Calculated properties

* alpha-quartz SiO$_{2}$ (P3$_{2}$21, #154), Re substituting for Si ($\mathrm{Re_{Si}}$), charge 0, spin 1/2, about C2 symmetry, nucleus: O with 1 Si at 1.62 Å and 1 Re at 1.89 Å, 1.89 Å from the atom with the most spin, mean of 2 alike: DD-PBE0 on HSE06 geometries Fermi contact hyperfine coupling a$_{iso}$ of ¹⁷O -2.57 MHz, anisotropic ¹⁷O hyperfine coupling constant b (A∥ = a + 2b) -11.3 MHz, ¹⁷O quadrupole coupling constant -4.78 MHz, ∫(ρ↑ − ρ↓) dV over the atom's Voronoi cell 0.061 electrons
* corundum (Al$_{2}$O$_{3}$), Os substituting for Al ($\mathrm{Os_{Al}}$), charge +2, spin 3/2, about C3 symmetry, nucleus: O with 3 Al at 1.92 to 2.11 Å and 1 Os at 1.96 Å, 1.96 Å from the atom with the most spin, mean of 3 alike: DD-PBE0 on HSE06 geometries Fermi contact hyperfine coupling a$_{iso}$ of ¹⁷O -2.25 MHz, anisotropic ¹⁷O hyperfine coupling constant b (A∥ = a + 2b) 2.86 MHz, ∫(ρ↑ − ρ↓) dV over the atom's Voronoi cell 0.087 electrons
* baddeleyite (ZrO$_{2}$), Sc-C pair ($\mathrm{Sc_{Zr}}$–$\mathrm{C_{O}}$), charge +1, spin 1, on the O site with 3 Zr at a mean 2.09 Å, about C1 symmetry, nucleus: O with 1 C at 1.31 Å, 1 Sc at 2.18 Å and 2 Zr at 2.22 to 2.86 Å, 1.31 Å from the atom with the most spin: r2SCAN on HSE06 geometries (remark: in a test radical the isotropic part was over 25% off the all-electron value) Fermi contact hyperfine coupling a$_{iso}$ of ¹⁷O -22.9 MHz, anisotropic ¹⁷O hyperfine coupling constant b (A∥ = a + 2b) 10.9 MHz
* α-quartz GeO2 (P3121), Al on Ge's site next to Si on Ge's site, charge +1, spin 1, about C1 symmetry, nucleus: O with 1 Si at 1.60 Å and 1 Ge at 1.76 Å, 5.33 Å from the atom with the most spin: PBEsol on HSE06 geometries Fermi contact hyperfine coupling a$_{iso}$ of ¹⁷O -0.98 MHz, anisotropic ¹⁷O hyperfine coupling constant b (A∥ = a + 2b) -7.73 MHz, ¹⁷O quadrupole coupling constant -6.00 MHz, ∫(ρ↑ − ρ↓) dV over the atom's Voronoi cell 0.096 electrons
* HfO2 (Pca21), Sc on Hf's site, charge 0, spin 1/2, about C1 symmetry, nucleus: O with 1 Sc at 2.16 Å and 2 Hf at 2.24 to 2.25 Å, with the most spin: HSE06 (remark: a lower, rearranged state exists; the electron may be partly the host's own) Fermi contact hyperfine coupling a$_{iso}$ of ¹⁷O -47.4 MHz, anisotropic ¹⁷O hyperfine coupling constant b (A∥ = a + 2b) -123 MHz, ¹⁷O quadrupole coupling constant -14.0 MHz, η$_{EFG}$ 0.06, ∫(ρ↑ − ρ↓) dV over the atom's Voronoi cell 0.821 electrons, l = 0 projected spin population in the atom's PAW sphere 0.012 electrons
* HfZrO$_{4}$ (Pc, #7), N-Al pair ($\mathrm{N_{O}}$–$\mathrm{Al_{Hf}}$), polar orthorhombic phase, Hf and Zr in alternate (001) planes, charge -1, spin 1/2, on the O site with 2 Hf and 1 Zr at a mean 2.11 Å, about C1 symmetry, nucleus: O with 2 Hf at 2.02 to 2.16 Å and 1 Zr at 2.16 Å, 2.69 Å from the atom with the most spin: PBEsol on HSE06 geometries (remark: this charge is never the stable one) Fermi contact hyperfine coupling a$_{iso}$ of ¹⁷O -12.8 MHz, anisotropic ¹⁷O hyperfine coupling constant b (A∥ = a + 2b) -9.32 MHz, ¹⁷O quadrupole coupling constant 1.34 MHz, ∫(ρ↑ − ρ↓) dV over the atom's Voronoi cell 0.059 electrons
* cubic Y$_{2}$O$_{3}$, Zr-Zr pair ($\mathrm{Zr_{Y}}$–$\mathrm{Zr_{Y}}$), charge -1, spin 1/2, on the Y site with 6 O at a mean 2.28 Å and the Y site with 6 O at a mean 2.28 Å, about C1 symmetry, nucleus: O with 1 Zr at 2.16 Å and 3 Y at 2.25 to 2.32 Å, 2.16 Å from the atom with the most spin: PBEsol on HSE06 geometries Fermi contact hyperfine coupling a$_{iso}$ of ¹⁷O -5.64 MHz, anisotropic ¹⁷O hyperfine coupling constant b (A∥ = a + 2b) -3.10 MHz, ¹⁷O quadrupole coupling constant -0.73 MHz, ∫(ρ↑ − ρ↓) dV over the atom's Voronoi cell 0.053 electrons
* rutile TiO$_{2}$ (P4$_{2}$/mnm, #136), Rh substituting for Ti ($\mathrm{Rh_{Ti}}$), charge +1, spin 1, about Cs symmetry, nucleus: O with 1 Rh at 1.96 Å and 2 Ti at 1.96 to 2.00 Å, 1.96 Å from the atom with the most spin, mean of 4 alike: DD-PBE0 on HSE06 geometries Fermi contact hyperfine coupling a$_{iso}$ of ¹⁷O -3.62 MHz, anisotropic ¹⁷O hyperfine coupling constant b (A∥ = a + 2b) -8.12 MHz, ¹⁷O quadrupole coupling constant -5.04 MHz, ∫(ρ↑ − ρ↓) dV over the atom's Voronoi cell 0.089 electrons
* beta-Ga$_{2}$O$_{3}$ (C2/m, #12), Li-Li pair ($\mathrm{Li_{i}}$–$\mathrm{Li_{Ga}}$), charge 0, spin 1/2, on the Ga site with 4 O at a mean 1.84 Å, about C1 symmetry, nucleus: O with 2 Ga at 1.88 to 2.00 Å and 1 Li at 1.90 Å, with the most spin: HSE06 (remark: a lower, rearranged state exists) Fermi contact hyperfine coupling a$_{iso}$ of ¹⁷O -66.7 MHz, anisotropic ¹⁷O hyperfine coupling constant b (A∥ = a + 2b) -124 MHz, ¹⁷O quadrupole coupling constant -12.6 MHz, η$_{EFG}$ 0.59, ∫(ρ↑ − ρ↓) dV over the atom's Voronoi cell 0.805 electrons, l = 0 projected spin population in the atom's PAW sphere 0.014 electrons
* MgO (Fm-3m), Na on Mg's site next to a vacancy of Mg, charge +1, spin 2, about C2v symmetry, nucleus: O with 5 Mg at 2.06 to 2.09 Å, 3.04 Å from the atom with the most spin, mean of 2 alike: r2SCAN on HSE06 geometries (remark: in a test radical the isotropic part was over 25% off the all-electron value) Fermi contact hyperfine coupling a$_{iso}$ of ¹⁷O -7.95 MHz, anisotropic ¹⁷O hyperfine coupling constant b (A∥ = a + 2b) -6.05 MHz
* HfSiO4 (I41/amd), B on Si's site next to Si on Hf's site, charge 0, spin 1/2, about C1 symmetry, nucleus: O with 1 Si at 1.59 Å and 1 Hf at 2.00 Å, 2.12 Å from the atom with the most spin: r2SCAN on HSE06 geometries (remark: a lower, rearranged state exists; in a test radical the isotropic part was over 25% off the all-electron value) Fermi contact hyperfine coupling a$_{iso}$ of ¹⁷O -88.4 MHz, anisotropic ¹⁷O hyperfine coupling constant b (A∥ = a + 2b) -43.7 MHz
* bixbyite In$_{2}$O$_{3}$ (Ia-3, #206), Zn-N pair ($\mathrm{Zn_{In}}$–$\mathrm{N_{O}}$), charge +1, spin 1/2, on the In site with 6 O at a mean 2.19 Å, about C1 symmetry, nucleus: O with 1 Zn at 2.02 Å and 3 In at 2.13 to 2.24 Å, 3.16 Å from the atom with the most spin: PBEsol on HSE06 geometries Fermi contact hyperfine coupling a$_{iso}$ of ¹⁷O -11.3 MHz, anisotropic ¹⁷O hyperfine coupling constant b (A∥ = a + 2b) -4.24 MHz, ¹⁷O quadrupole coupling constant -1.90 MHz, ∫(ρ↑ − ρ↓) dV over the atom's Voronoi cell 0.027 electrons